Simulation summary

Crystal	Space group	Case	Theory	DOS near E_F (about ±0.2 eV) [states/eV per atom]	Spin polarisation near the Fermi level [%]	Largest single-site spin moment (m_max) [μB]
MnCoPd3Pt3	Pmm2, orthorhombic	keeping the MnCoPd3Ni3 lattice	PBE	1.088	-27.42	3.620